compound & functional & remark & energy relative to the R3m structure [meV/atom] \\
\hline
4H-SiC & PBE+rVV10L & doubtful: it includes the strain energy of another functional's geometry & -0.14 \\